{"formula": "Cu2SiS3", "sg": "Cmc2_1", "xc": "HSEsol", "magnetic moment [μB/atom]": 0.0}
{"formula": "CoNi3Ge3Sb", "sg": "Pm", "xc": "r2SCAN", "formation energy [eV/atom]": -0.2}
{"formula": "tetragonal Fe3B", "sg": "I-4", "xc": "r2SCAN", "largest atomic moment [μB]": 2.65, "magnetisation [T]": 2.15, "size of the spin polarisation at Fermi level [%]": 33, "lead of parallel spins over the best other order [meV per magnetic atom]": 127, "observed": "saturation magnetisation 1.62 T (tetragonal, 298 K)"}
{"formula": "KTlPb2S3", "sg": "C2", "xc": "r²SCAN+rVV10", "magnetic moment [μB/atom]": 0.0}